| Compound | Space group | Functional | E_form [eV/atom] |
|---|---|---|---|
| InCuAu2 | #139 | r²SCAN | -0.10 |
| Mg4FeSTe4 | I-4 | GGA-PBEsol | -0.66 |
| YSi2 | P6/mmm | BLYP | -0.34 |
| ordered TaSb0.5As0.25P0.25 | #164 | r²SCAN+SOC | -0.19 |